Simulation summary

AlH2Br → AlHBr + H (gas phase)
functional: ωB97M-V//ωB97X-D3(BJ)
remark: not checked against measurements
dissociation energy at 0 K: 3.58 eV

AsOCl2 → AsOCl + Cl (gas phase)
functional: r²SCAN-D4//ωB97X-D3(BJ)
remark: not checked against measurements
dissociation energy at 0 K: 1.52 eV

the gas-phase dissociation NbMe4 → NbMe3 + CH3
functional: B2GP-PLYP-D3(BJ)//ωB97X-D3(BJ)
remark: not checked against measurements
dissociation energy at 0 K: 2.88 eV

gas-phase dissociation SnH(vinyl) → Sn(vinyl) + H
functional: PBE0-D3(BJ)//ωB97X-D3(BJ)
remark: not checked against measurements
dissociation energy at 0 K: 2.52 eV

removal of CO from gaseous Ir(C2H4)(CO) to leave Ir(C2H4)
functional: ωB97M-V//ωB97X-D3(BJ)
remark: not checked against measurements
dissociation energy at 0 K: 2.25 eV

gas-phase dissociation Si(OH)(OtBu)2 → Si(OtBu)2 + OH
functional: r²SCAN-D4//ωB97X-D3(BJ)
remark: not checked against measurements
dissociation energy at 0 K: 3.64 eV

the gas-phase dissociation Zr(NMe2) → Zr + NMe2
functional: B2GP-PLYP-D3(BJ)//ωB97X-D3(BJ)
remark: not checked against measurements; a ground state's spin is unsure; an atom's spin-orbit lowering may be too small
dissociation energy at 0 K: 3.54 eV

CaBr2 → CaBr + Br (gas phase)
functional: ωB97M-V//ωB97X-D3(BJ)
remark: not checked against measurements
dissociation energy at 0 K: 4.37 eV

gas-phase dissociation SnMe(CF3) → SnMe + CF3
functional: ωB97M-V//ωB97X-D3(BJ)
remark: not checked against measurements
dissociation energy at 0 K: 2.53 eV

removal of SiH3O from gaseous AlH(OSiH3) to leave AlH
functional: CCSD(T)//ωB97X-D3(BJ)
remark: not checked against measurements
dissociation energy at 0 K: 4.35 eV

the gas-phase dissociation Cl2O → ClO + Cl
functional: r²SCAN-D4//ωB97X-D3(BJ)
remark: not checked against measurements
dissociation energy at 0 K: 1.33 eV

gas-phase dissociation Fe(CO)4(CNMe) → Fe(CO)3(CNMe) + CO, CNMe: methyl isocyanide
functional: ωB97M-V//ωB97X-D3(BJ)
remark: not checked against measurements; the double hybrid and the other functionals disagree; a ground state's spin is unsure
dissociation energy at 0 K: 1.31 eV